monoclinic Ca2O8P2Pd (C2/m), n-type conduction; HSE06 + SOC; Seebeck coefficient at 600 K and a carrier concentration of 1e+18 cm⁻³: -766 μV K⁻¹; Seebeck coefficient at 600 K and a carrier concentration of 1e+19 cm⁻³: -568 μV K⁻¹; Seebeck coefficient at 600 K and a carrier concentration of 1e+20 cm⁻³: -369 μV K⁻¹; Seebeck coefficient at 600 K and a carrier concentration of 1e+21 cm⁻³: -162 μV K⁻¹
hexagonal CdGaSm (P-62m); r²SCAN + SOC (remark: The undoped crystal's own electrons and holes change the coefficient by 10 μV/K or more up to 10²⁰ per cm³ at 300 K, up to 10²¹ at 600 K and up to 10²¹ at 900 K, and the second set's often at heavier doping and lower temperature too. Those values, of which some even have their sign reversed, hang on the overlap, and on giving electrons and holes the same relaxation time. r2SCAN can close a real gap. In the DFT code and without spin-orbit coupling, HSE06 gives these bands no gap); intrinsic a-axis thermopower at 300 K: -4 μV K⁻¹; intrinsic a-axis thermopower at 600 K: -17 μV K⁻¹; intrinsic a-axis thermopower at 900 K: -27 μV K⁻¹; c-axis Seebeck coefficient αc (undoped, T = 300 K): -24 μV K⁻¹; c-axis Seebeck coefficient αc (undoped, T = 600 K): -31 μV K⁻¹; c-axis Seebeck coefficient αc (undoped, T = 900 K): -22 μV K⁻¹
vacancy-ordered double perovskite Cl6Rb2Te; r²SCAN+rVV10; highest phonon frequency ω_max: 306 1/cm; ωLO,max at Γ: 302 1/cm; arithmetic mean of the phonon frequencies: 120 1/cm; TD derived from the average phonon frequency: 231 K; largest phonon band gap: 83 1/cm; ZPVE: 22.4 meV atom⁻¹
CuCo3(PO4)4 (Pm), at 600 K; r²SCAN+U; 50% thermal conductivity accumulation frequency at 100 nm grain size: 75 1/cm; 90% thermal conductivity accumulation frequency at 100 nm grain size: 239 1/cm
orthorhombic Ga3Ni5 (Cmmm); r2SCAN; phonon energy at which the cumulative resistivity at 77 K reaches 50% of its total: 16 meV
rhombohedral KS2Tb (R-3m); r²SCAN+rVV10; phonon contribution to the Helmholtz free energy (T = 50 K): 31 meV atom⁻¹; phonon contribution to the Helmholtz free energy (T = 100 K): 28 meV atom⁻¹; phonon contribution to the Helmholtz free energy (T = 200 K): 9 meV atom⁻¹; phonon contribution to the Helmholtz free energy (T = 298 K): -20 meV atom⁻¹; phonon contribution to the Helmholtz free energy (T = 600 K): -152 meV atom⁻¹; phonon contribution to the Helmholtz free energy (T = 1000 K): -387 meV atom⁻¹
tetragonal AlF4Tl (I4/mcm); r2SCAN (remark: has imaginary modes); maximum imaginary frequency in the phonon spectrum (given as negative): -55 1/cm; highest phonon frequency ω_max: 762 1/cm; ωLO,max at Γ: 758 1/cm
Y3Ta2N6 (I4/mmm); r2SCAN (remark: has imaginary modes); maximum imaginary frequency in the phonon spectrum (given as negative): -161 1/cm; highest phonon frequency ω_max: 959 1/cm